Simulation summary

orthorhombic Sr2Ba2IrRhO8 (#38) by SCAN (remark: doubtful: it includes the strain energy of another functional's geometry) → alloy formation enthalpy from the I4mm parent compounds SrBaRhO4 and SrBaIrO4 -11.96 meV atom⁻¹